Simulation summary

| Crystal | Symmetry | System | Functional | Remark | Electron affinity χ [eV] |
|---|---|---|---|---|---|
| (100) Ti₂ZrSiO₈ surface | Cmmm, orthorhombic | 9.5 Å slab | DFT-PBEsol | - | 5.39 |
| (010) wurtzite-derived TiZnN₂ surface | - | 6.5 Å slab | DFT-PBEsol | - | 2.71 |
| (100) Ag₂NaAsO₄ surface | I4̄2m, tetragonal | 12.3 Å slab | HISS | - | 4.65 |
| InGeTe3 | R-3 | sheet, 1 layer | DFT (LDA) | - | 4.59 |
| (112̄0) ZnHg₂Te₃ surface | P3m1, trigonal | 4.5 Å slab | DFT (r2SCAN) | - | 3.55 |
| ZnCdMgTe₃ | - | (010) thin film, thickness t ≈ 9 Å (ordered-cell indices), S substitution at the outermost Te sites | hybrid DFT (HSE06) | - | 3.74 |
| Ge2Si5C | Cm | (010) surface, 3.7 Å film | HSEsol | - | 4.47 |
| CdInPS | R3m | (11-20) surface, 8.3 Å film | HSE03 | - | 3.85 |
| In5AsSb4 | I-4 | (100) surface, 20.3 Å film | r²SCAN+D4 | - | 3.68 |
| ordered In₀.₅Ga₀.₅Se₀.₇₅Te₀.₂₅ | Pm, monoclinic | 2D slab, 2-layer | rVV10 | doubtful | 4.90 |
| ordered WSe₁.₅Te₀.₅ | - | 2D slab | hybrid DFT (HSE06) | doubtful | 5.09 |
| (010) TaGaO₄ surface | Pna2₁, orthorhombic | 9.3 Å slab | DFT-PBEsol | - | 4.80 |
| Ga2SeS | R3m | sheet, 1 layer | PBEsol+D3(BJ)+SOC | doubtful | 3.67 |
| CaTlSCl | R3m | sheet, 3 layers | DFT (LDA) | doubtful | 7.05 |
| Na2CuF4 | P21/c | (010) surface, 4.6 Å film | DFT (r2SCAN) | - | 3.81 |
| (100) AgLi₂AsS₄ surface | I4̄2m, tetragonal | 5.5 Å slab | DFT-PBEsol | - | 3.99 |